Compound; Space group; Theory; Relative mass taken up as O₂ in the first step [%]
CuInTeS; I2₁2₁2₁, No. 24; r²SCAN+rVV10; 3.5
gudmundite (FeSbS); -; r²SCAN+rVV10; 2.5
Ag₃HfTe₄; P4̄3m, No. 215; r²SCAN+rVV10; 1.6
Sc₂GeSe; R3̄m, No. 166; r²SCAN+rVV10; 2.0
Cu₂ZnGeTeS₃; Cm, No. 8; r²SCAN+rVV10; 1.3
PtAsP; P213; DFT (r2SCAN); 10.6
AgSbS; Pnma, No. 62; r²SCAN+rVV10; 3.1